With PBEsol, we obtain for a (110) slab of Li₄BaP₂ [I4₁/amd] (8.2 Å film) a mean nearest-neighbour (NN) spacing of 2.439 Å, a geometric slab thickness excluding atomic radii of 6.598 Å and a shortest interatomic distance d_min of 2.261 Å. With r2SCAN+D3(BJ), we obtain for a two-dimensional crystal of MoSTe [P6₃mc] (2 layers) a mean nearest-neighbour (NN) spacing of 2.519 Å, a separation of the outermost nuclei along the surface normal of 9.976 Å and a mean layer spacing of 6.622 Å.